Calculated properties

Compound	Theory	Remark	D(0 K) [eV]
Cl⁺ elimination from SiFClBr2⁺ in vacuum to yield SiFBr2	ωB97M-V//ωB97X-D3(BJ)	not checked against measurements	7.07